Calculated properties

GGA-PBEsol predicts that Al4SiO8 (C2/m) (-3.6% biaxial strain in the (001) plane) (remark: doubtful: two programs disagree under PBEsol) has a strain-induced change in total energy of 28.38 meV atom⁻¹.